Ruddlesden-Popper Ba2SnO4; r2SCAN; elongation of the equilibrium shape: 1; flatness of the equilibrium shape: 1.6; share of the equilibrium shape on its main form of face: 46 %; mean surface energy of the equilibrium shape: 0.80 J/m²; formation energy of a 5 nm particle: -2.495 eV per atom; sphericity of the equilibrium shape: 0.85
Al1 Si1 Te1 (R-3m); HSE06 with spin-orbit coupling where it matters, averaged at 300 K, over all directions; mean hole mass in HSE06: 0.55 mₑ
CaY2Ge4O12 (P4/nbm), (110) surface; r2SCAN; surface energy: 1.19 J/m²
Ho2Sn2O7 pyrochlore; r2SCAN; volume: 12.6 Å³ per atom
Fe7 Ta2(001) surface (Fmmm); r2SCAN; surface energy: 2.32 J/m²
Ag2MgSiSe4 (Pc), (110) surface; r2SCAN; surface energy: 0.27 J/m²
AlSbI6 (P21/m); r2SCAN+rVV10; net moment: 0.00 μB per atom
Si1 Te3 (Pnma); HSE06; calculated band gap: 0.51 eV